Within r2SCAN+rVV10, Rb2Sc2USe6 (C2/m) is found to have an electron effective mass of 14.00 m_e.